DFT results

film of tetragonal Ga2AsP (100) [zincblende (110)] on cubic Ge (100), coincidence cell 4 | r²SCAN+rVV10 | shortest distance across: 2.32 Å | interface dipole: -0.0152 eV